First-principles data

r2SCAN+rVV10 run on β-Si₃N₄ (0001) surface with NH₂ and NH densities of 6.0 and 6.0 nm⁻², respectively, reaction N-SiH2(NEt2)* + NH2 → N-SiH2(NH2)* + NEt2 (ligand's substitution by a radical; following N-H* + SiH2(NEt2)2 → N-SiH2(NEt2)* + HNEt2; the grafted Si is bonded to one NH of the surface), surface cell area 1.50 nm² finished: net Bader charge of the reacting Si atom at the saddle point = 3.04 e